Calculated properties

Q: What does PBE0-D3(BJ)//ωB97X-D3(BJ) give for the reactant complex of the gas-phase abstraction Cu(P(CH3)3)(acac) + O → Cu(CH3C(O)CHC(CH2)O)(P(CH3)3) + OH (triplet; acac: acetylacetonate) (remark: not checked against measurements)?
A: The enthalpy at 298 K relative to the separated reactants is -168.9 kJ/mol.

Q: What does r2SCAN-D4//ωB97X-D3(BJ) give for the pre-reactive complex for the oxidative addition reaction Ru(CO)3 + HBr → RuHBr(CO)3 in the gas phase (multiplicity = 1) (remark: not checked against measurements)?
A: The enthalpy at 298 K relative to the separated reactants is -79.0 kJ/mol.

Q: What does PW6B95-D3(BJ)//ωB97X-D3(BJ) give for the product complex of the gas-phase protolysis Hf(CH3O)3F + HF → Hf(CH3O)2F2 + CH3OH (singlet) (remark: not checked against measurements)?
A: The enthalpy at 298 K relative to the separated reactants is -103.8 kJ/mol.

Q: What does ωB97M-V//ωB97X-D3(BJ) give for a ligand-exchange intermediate for NbHF4(g) + BH3(g) → NbH2F3(g) + BH2F(g) (on the singlet surface, new bonds made with the old ones still present) (remark: not checked against measurements)?
A: The enthalpy at 298 K relative to the separated reactants is -64.9 kJ/mol.

Q: What does PW6B95-D3(BJ)//ωB97X-D3(BJ) give for an intermediate of the gas-phase reaction Hf(CH3O)3Cp + Si(OH)3(Si(OH)3) → Hf(Si(OH)3)(CH3O)2Cp + Si(OH)3(OCH3) (singlet, whose only reacting bonds are the old Hf-O and the new Si-O; second reactant: a molecular model of an oxygen vacancy, which is an Si-Si bond; surface modeled: silica) (remark: not checked against measurements)?
A: The enthalpy at 298 K relative to the separated reactants is -41.0 kJ/mol.

Q: What does ωB97M-V//ωB97X-D3(BJ) give for the reactant complex (RC) of the protolysis Ga(C2H5)2F(g) + HF(g) → Ga(C2H5)F2(g) + C2H6(g) (multiplicity = 1) (remark: not checked against measurements)?
A: The enthalpy at 298 K relative to the separated reactants is -51.6 kJ/mol.

Q: What does PW6B95-D3(BJ)//ωB97X-D3(BJ) give for the reactant complex of the gas-phase protolysis Ti(CH3)Cl3 + CH3OH → Ti(CH3O)Cl3 + CH4 (singlet) (remark: not checked against measurements)?
A: The enthalpy at 298 K relative to the separated reactants is -42.5 kJ/mol.

Task: estimate the r2SCAN-D4//ωB97X-D3(BJ) result for the reactant complex of the gas-phase protolysis AlH(CH3)2 + CH3CH(CH3)OH → AlH(CH3CH(CH3)O)(CH3) + CH4 (singlet) (remark: not checked against measurements).
Answer: enthalpy at 298 K relative to the separated reactants -91.5 kJ/mol